DFT results

PBE+D3(BJ) predicts that the (100) surface of Ga2Al3As5 in I-4m2 (8.1 Å film) has an ionization potential of 5.1 eV.